We ran r²SCAN+rVV10 on the (100) surface of Y4Ni3Bi8 (space group P-42m) (no spin) and found that its vacuum work function is 4.17 eV. When a Nb₅Si₃(101) slab (space group I4/mcm) is calculated with DFT-r2SCAN, the vacuum work function is 3.91 eV.